* α-CsHF2 [I4/mcm], neutral Cs vacancy, 32-atom cell: DFT (PBEsol) net μ_spin per cell 0.992 Bohr magnetons, maximum spin magnetic moment on a single atom 0.039 Bohr magnetons
* Ga₄As₃Sb [R3m], substitutional Sn on the Ga site (Sn_Ga) (site 2 of 4), 25% Sn: PBE+D3(BJ) (remark: doubtful) net μ_spin per cell 0.177 Bohr magnetons, maximum spin magnetic moment on a single atom 0.028 Bohr magnetons
* potassium bismuth sulfide [R3̄m], neutral vacancy on the Bi sublattice (V_Bi), 28-atom cell: r²SCAN+D4 net μ_spin per cell 2.999 Bohr magnetons, maximum spin magnetic moment on a single atom 0.162 Bohr magnetons
* HfZrO4 [Pc], N substituting for O (site 2 of 4), 12.5% N: DFT (PBEsol) net μ_spin per cell 1 Bohr magnetons, maximum spin magnetic moment on a single atom 0.430 Bohr magnetons
* titanium dioxide(B), substitutional N on the O site (N_O) (site 3 of 4), 6.25% N: DFT (PBE) net μ_spin per cell 1 Bohr magnetons, maximum spin magnetic moment on a single atom 0.523 Bohr magnetons
* Mg₄SnGeSi₂N₈ [P1], substitutional Sb on the Si site (Sb_Si) (site 1 of 2), 1 in 4: r2SCAN meta-GGA net μ_spin per cell 0.999 Bohr magnetons, maximum spin magnetic moment on a single atom 0.236 Bohr magnetons
* Co₃Zn₂ [P3m1], substitutional Al on the Co site (Al_Co) (site 3 of 6), 16.7% Al: DFT-LDA (remark: doubtful) net μ_spin per cell 5.169 Bohr magnetons
* Lu₄S₅O [C2], substitutional As on the S site (As_S) (site 3 of 3), 20% As: AM05 net μ_spin per cell 0.943 Bohr magnetons, maximum spin magnetic moment on a single atom 0.284 Bohr magnetons
* Ca₂PI [R3̄m], substitutional Se on the I site (Se_I), 25% Se: DFT (PBE) (remark: doubtful) net μ_spin per cell 0.436 Bohr magnetons, maximum spin magnetic moment on a single atom 0.101 Bohr magnetons
* antifluorite potassium oxide, neutral vacancy on the K sublattice (V_K), 48-atom cell: r2SCAN meta-GGA net μ_spin per cell 1 Bohr magnetons, maximum spin magnetic moment on a single atom 0.099 Bohr magnetons
* γ-silicon nitride, neutral vacancy on the N sublattice (V_N), 28-atom cell: LAK (remark: doubtful: the moment doesn't fit the electron count, so bands are partly filled on this k-mesh) net μ_spin per cell 0.500 Bohr magnetons, maximum spin magnetic moment on a single atom 0.115 Bohr magnetons
* wurtzite magnesium telluride [P6₃mc], neutral H in an interstitial position (Hᵢ), 36-atom cell: revTPSS (remark: doubtful: the moment doesn't fit the electron count, so bands are partly filled on this k-mesh) net μ_spin per cell 0.500 Bohr magnetons, maximum spin magnetic moment on a single atom 0.048 Bohr magnetons
* Ga₂AlN₃ [P3m1], substitutional C on the N site (C_N) (site 5 of 6), 5.56% C: PBE0 (remark: doubtful: the moment doesn't fit the electron count, so bands are partly filled on this k-mesh) net μ_spin per cell 0.556 Bohr magnetons, maximum spin magnetic moment on a single atom 0.154 Bohr magnetons
* Sc2In2GaN5 [R3m], neutral N interstitial, 30-atom cell: DFT (PBEsol) (remark: doubtful) net μ_spin per cell 1 Bohr magnetons
* Zn₅S₄Se [I4̄], substitutional Ga on the Zn site (Ga_Zn) (next to 4 S), 1 in 15: r2SCAN meta-GGA net μ_spin per cell 0.926 Bohr magnetons, maximum spin magnetic moment on a single atom 0.272 Bohr magnetons
* BiSbTe3, Pb substituting for Sb in a sheet, under +3% of biaxial strain in its plane, 25% Pb: DFT (PBEsol) (remark: doubtful: the moment doesn't fit the electron count, so bands are partly filled on this k-mesh) net μ_spin per cell 0.778 Bohr magnetons, maximum spin magnetic moment on a single atom 0.065 Bohr magnetons
* MgNiO2 [R-3m], neutral O interstitial, 28-atom cell: r2SCAN meta-GGA net μ_spin per cell 14 Bohr magnetons, maximum spin magnetic moment on a single atom 1.638 Bohr magnetons
* zincblende aluminum nitride, substitutional O on the N site (O_N), 1 in 27: r2SCAN meta-GGA (remark: doubtful) net μ_spin per cell 0.333 Bohr magnetons, maximum spin magnetic moment on a single atom 0.001 Bohr magnetons
* rocksalt rubidium hydride [Fm3̄m], neutral vacancy on the Rb sublattice (V_Rb), 32-atom cell: r2SCAN meta-GGA net μ_spin per cell 0.998 Bohr magnetons, maximum spin magnetic moment on a single atom 0.045 Bohr magnetons
* 2H-CuAlO2 [P63/mmc], Hg substituting for Al, 1 in 8: DFT (PBE) net μ_spin per cell 1.003 Bohr magnetons, maximum spin magnetic moment on a single atom 0.127 Bohr magnetons
* InAl3Ga2N6 [Cm], Zn substituting for In, 1 in 4: r2SCAN meta-GGA net μ_spin per cell 1 Bohr magnetons, maximum spin magnetic moment on a single atom 0.243 Bohr magnetons
* KBBF (KBe2BO3F2) [R32], neutral B vacancy, 36-atom cell: DFT (PBE) net μ_spin per cell 2.999 Bohr magnetons, maximum spin magnetic moment on a single atom 0.708 Bohr magnetons
* GaAlS₃ [P1̄], substitutional Br on the S site (Br_S) (next to 3 Al and 1 Ga), 1 in 18: RPBE+D3 (remark: doubtful: the moment doesn't fit the electron count, so bands are partly filled on this k-mesh) net μ_spin per cell 0.666 Bohr magnetons, maximum spin magnetic moment on a single atom 0.129 Bohr magnetons
* Zn₂SnGeN₄ [Pc], neutral vacancy on the Zn sublattice (V_Zn) (site 2 of 2), 32-atom cell: r2SCAN meta-GGA net μ_spin per cell 2 Bohr magnetons, maximum spin magnetic moment on a single atom 0.354 Bohr magnetons